First-principles data

glaserite-type K3NaSe2O8 [P-3m1], -1.5% uniaxial strain along [1-100] by r2SCAN (remark: without LO-TO splitting) => highest Γ-point phonon frequency 930 1/cm
Zn₄GeSi₃N₈ [P-4] by PET-OMAD-S (machine-learned potential) (remark: without LO-TO splitting) => highest Γ-point phonon frequency 910 1/cm